Computed values

formula, space group, system, functional, remark, result
Rh₄CuAl₅, P-6m2, -, HSE06, -, formation energy -0.8 eV/atom
CdHg₂ZnTeS₃, Amm2, shear strain of +2.25% between the [010] and [001] directions, PET-MAD-S 1.6 (machine-learned potential), -, energy relative to the unstrained cell 1.145 meV/atom; shear stress 0.603 GPa
In5N4P, R3m, -2.25% uniaxial strain along [0001], PET-OMat-S (machine-learned potential), -, lowest optical phonon at the zone centre (negative if imaginary) 37.20 cm⁻¹
SrPbP, P4/nmm, -, LDA, doubtful: it includes the strain energy of another functional's geometry, formation energy -0.7 eV/atom